Computed values

* atomic I adsorbed on Co(0001): detailed balance with unit sticking on optB88-vdW//rev-vdW-DF2 (remark: the same calculation in rev-vdW-DF2 missed its lab check on binding energies) log10 of the desorption rate constant in s⁻¹ (200 °C) -19.7, log10 of the desorption rate constant in s⁻¹ (300 °C) -13.8, log10 of the desorption rate constant in s⁻¹ (400 °C) -9.7
* AlCl2I adsorbed on Al-terminated Al3Ti(110): detailed balance with unit sticking on rev-vdW-DF2 (remark: this method missed its lab check on binding energies) log10 of the desorption rate constant in s⁻¹ (200 °C) -5.4, log10 of the desorption rate constant in s⁻¹ (300 °C) -1.5, log10 of the desorption rate constant in s⁻¹ (400 °C) 1.2
* PtO2 adsorbed on Pt(111): detailed balance with unit sticking on rev-vdW-DF2 (remark: this method missed its lab check on binding energies) log10 of the desorption rate constant in s⁻¹ (200 °C) -14.3, log10 of the desorption rate constant in s⁻¹ (300 °C) -8.8, log10 of the desorption rate constant in s⁻¹ (400 °C) -5.0
* chd adsorbed on Si-terminated tetragonal WSi2(112), chd: 1,3-cyclohexadiene: detailed balance with unit sticking on RPBE//rev-vdW-DF2 (remark: the same calculation in rev-vdW-DF2 missed its lab check on binding energies) log10 of the desorption rate constant in s⁻¹ (200 °C) 8.7, log10 of the desorption rate constant in s⁻¹ (300 °C) 10.4, log10 of the desorption rate constant in s⁻¹ (400 °C) 11.5
* AlH2Cp adsorbed on Al-terminated Al3Ta(110): detailed balance with unit sticking on optB88-vdW//rev-vdW-DF2 (remark: the same calculation in rev-vdW-DF2 missed its lab check on binding energies) log10 of the desorption rate constant in s⁻¹ (200 °C) -7.1, log10 of the desorption rate constant in s⁻¹ (300 °C) -2.7, log10 of the desorption rate constant in s⁻¹ (400 °C) 0.4
* CpH adsorbed on Al/Ir-terminated IrAl(110): detailed balance with unit sticking on optB88-vdW//rev-vdW-DF2 (remark: the same calculation in rev-vdW-DF2 missed its lab check on binding energies) log10 of the desorption rate constant in s⁻¹ (200 °C) -0.6, log10 of the desorption rate constant in s⁻¹ (300 °C) 2.7, log10 of the desorption rate constant in s⁻¹ (400 °C) 5.0
* atomic F adsorbate on the Si-terminated IrSi(011) slab (axis setting b < a < c): detailed balance with unit sticking on RPBE//rev-vdW-DF2 (remark: the same calculation in rev-vdW-DF2 missed its lab check on binding energies) log10 of the desorption rate constant in s⁻¹ (200 °C) -39.1, log10 of the desorption rate constant in s⁻¹ (300 °C) -29.7, log10 of the desorption rate constant in s⁻¹ (400 °C) -23.2
* Al3Sc(111) slab with Al/Sc termination carrying adsorbed Al(N(CH3)2)Br2: detailed balance with unit sticking on rev-vdW-DF2 (remark: this method missed its lab check on binding energies) log10 of the desorption rate constant in s⁻¹ (200 °C) -2.9, log10 of the desorption rate constant in s⁻¹ (300 °C) 0.8, log10 of the desorption rate constant in s⁻¹ (400 °C) 3.3